DFT results

Th3TlC (Pm-3m); r2SCAN; calculated band gap: 0.0 eV
rhombohedral Na3FeMo2O9 (R3m); r2SCAN+U; calculated band gap: 2.2 eV
trigonal CoC (P3m1); r2SCAN+rVV10; calculated band gap: 0.0 eV
Cu3O4 (P21); r2SCAN+U; calculated band gap: 0.2 eV
Fe3IrO6 (R-3); HSE06; calculated band gap: 2.1 eV
orthorhombic YScMnNiIr (Pbcm); r2SCAN; calculated band gap: 0.0 eV
Co2RuBe3 (C2/m); r2SCAN; calculated band gap: 0.0 eV
hexagonal MgFe2Ni3Sb3 (P63mc); r2SCAN; calculated band gap: 0.0 eV
monoclinic KYSn4S10 (C2/m); HSE06; calculated band gap: 2.4 eV
rhombohedral Ni6O5F2 (R-3m); HSE06+D3; calculated band gap: 4.8 eV
Cr8Ru16CuAl7 (Fm-3m); r2SCAN; calculated band gap: 0.0 eV
monoclinic Mn2Fe3F15 (C2/c); r2SCAN; calculated band gap: 0.6 eV
orthorhombic NiZn2Al (Cmcm); r2SCAN; calculated band gap: 0.0 eV
V2Pd3 (Immm); r2SCAN; calculated band gap: 0.0 eV
monoclinic KSb (P21/c); HSE06; calculated band gap: 1.2 eV; vs lab value: band gap 0.9 eV
cubic Cs2HgTe (Fm-3m); r2SCAN+rVV10; calculated band gap: 2.1 eV
NaInSnO4 (Pnma); HSE06; calculated band gap: 2.8 eV
cubic Ni2GeS4 (Fd-3m); r2SCAN+rVV10; calculated band gap: 0.0 eV
hexagonal Cr2Te3 (P63/mmc); r2SCAN+rVV10; calculated band gap: 0.0 eV
cubic Ga2B (Im-3); r2SCAN; calculated band gap: 0.0 eV
rhombohedral Sr4PbTe4Se (R3m); HSE06+D3; calculated band gap: 2.3 eV
tetragonal Cu2MgSnS4 (I-42m); r2SCAN+rVV10; calculated band gap: 0.6 eV; vs lab value: band gap 1.6 eV
trigonal Cu5FeSc2Ga3AlO13 (P3m1); r2SCAN+U; calculated band gap: 1.5 eV
Nb6GaC4 (Cmcm); r2SCAN; calculated band gap: 0.0 eV